According to PBE0-D3(BJ)//ωB97X-D3(BJ), the gas-phase dissociative ionization e⁻ + AlMe2(OMe) → AlMe2⁺ + OCH3 + 2 e⁻ (remark: not checked against measurements) has a thermochemical threshold energy at 0 K of 10.90 eV.
At the ωB97M-V//ωB97X-D3(BJ) level, the gas-phase reaction MoH2Cp2 + SiH3NHSiH3 → MoH(N(SiH3)2)Cp2 + H2 (second reactant: a molecular model of an imide bridge; surface modeled: silicon nitride) (remark: not checked against measurements) shows a reaction enthalpy at 298 K of 8.1 kJ/mol, a Gibbs energy of reaction at 100 °C and 1 bar of 38.8 kJ/mol, a Gibbs energy of reaction at 200 °C and 1 bar of 46.4 kJ/mol, a Gibbs energy of reaction at 300 °C and 1 bar of 53.7 kJ/mol and a Gibbs energy of reaction at 400 °C and 1 bar of 60.7 kJ/mol.